Calculated properties

Formula  Symmetry  System  Functional  Superconducting temperature by anisotropic Eliashberg theory in r2SCAN, with any correction for spin-orbit coupling [K]
LiMg₃Ti₂B₁₂  P6mm, No. 183  spin-orbit: if heavy  anisotropic Eliashberg theory in r²SCAN  41.5
Ti₅O₉  C2/m, No. 12  spin-orbit: if heavy  anisotropic Eliashberg theory in r²SCAN  4.4